First-principles data

## HfZrTiNi<sub>3</sub>PdAs<sub>4</sub> [No. 6]
r²SCAN results
plasma energy: 0.95 eV
r.m.s. Fermi speed: 2.05 ×10⁵ m/s
electrical resistivity times electron MFP: 119 ×10⁻¹⁶ Ω m²
min. plasma freq.: 0.58 eV
largest intraband plasma frequency: 1.20 eV
ρ<sub>0λ</sub> along the best axis: 74.8 ×10⁻¹⁶ Ω m²